{"compound": "PtTe2", "space_group": "P-3m1", "system": "(0001) surface, slab: large", "method": "RPBE", "E_ads(H) from RPBE [eV]": 1.02, "E_ads(S) from RPBE [eV]": 1.07, "RPBE adsorption energy difference E_ads(H) − E_ads(S) [eV]": -0.05}
{"compound": "Pt₉Cu₃B₅(101̄0) slab", "space_group": "P6̄2m", "method": "RPBE", "E_ads(H) from RPBE [eV]": -0.45, "E_ads(S) from RPBE [eV]": -1.42, "RPBE adsorption energy difference E_ads(H) − E_ads(S) [eV]": 0.97}